Computed values

MnAsS4, Si substituting for As in a sheet, 1 in 6
functional: HISS
work function φ: 5.81 eV

(11-20) lutetium oxyselenide surface (P-3m1), 3.7 Å slab
functional: PBEsol+D3
ionization potential (IP): 4.86 eV